Calculated properties

SiO2 film on the Si(110) substrate, Si atom (bonded to 1 H at 1.70 Å and 4 Si at 2.33 to 2.54 Å; bonded to the added H; 6.8 Å into the Si from the interface) at interstitial H (charge -1; 8.2 Å into the Si from the interface) in a stack by HSE06 ΔSCF (remark: atoms' shifts narrowly missed their lab check; one small model of the interface; the frozen core made Si's shifts 12% too large in test molecules) => change in the same atom's Si 2p binding energy on introducing the defect -0.48 eV